Computed values

[HSE] indium phosphide (InP), Hf(In), charge +1: shortest Hf–P distance around Hf (×4) = 2.52 Å, radial force constant kr between Hf and each of its 4 nearest P neighbours = 8.0 eV/Å²